Computed values

Compound	Space group	Functional	Result
Nd<sub>3</sub>N<sub>2</sub>SeBr	Pnma	r²SCAN+rVV10	electron DOS effective mass 2.7 mₑ; effective density of states at the conduction band edge at 300 K 1.1e+20 cm⁻³; E<sub>CB2</sub> − E<sub>CB1</sub> 0.00 eV; m<sub>h</sub>* 2.1 mₑ; hole density-of-states effective mass 5.5 mₑ; N<sub>V</sub> (300 K) 3.2e+20 cm⁻³
NiMo<sub>2</sub>Re<sub>2</sub>S<sub>8</sub>	Imm2	r2SCAN	electron DOS effective mass 4.4 mₑ; effective density of states at the conduction band edge at 300 K 2.3e+20 cm⁻³; E(next same-spin CB) − E(lowest CB) 0.00 eV; m<sub>h</sub>* 3.6 mₑ; hole density-of-states effective mass 5.0 mₑ; N<sub>V</sub> (300 K) 2.8e+20 cm⁻³
Cs₂TiI₄F₂	#12	r²SCAN+rVV10	electron DOS effective mass 5.9 mₑ; effective density of states at the conduction band edge at 300 K 3.6e+20 cm⁻³; E<sub>CB2</sub> − E<sub>CB1</sub> 0.72 eV; m<sub>h</sub>* 1.7 mₑ; hole density-of-states effective mass 1.8 mₑ; N<sub>V</sub> (300 K) 6.2e+19 cm⁻³
HgNiF2	Fdd2	r²SCAN+U	electron DOS effective mass 3.8 mₑ; effective density of states at the conduction band edge at 300 K 1.9e+20 cm⁻³; E(next same-spin CB) − E(lowest CB) 0.44 eV; m<sub>h</sub>* 0.39 mₑ; hole density-of-states effective mass 0.40 mₑ; N<sub>V</sub> (300 K) 6.3e+18 cm⁻³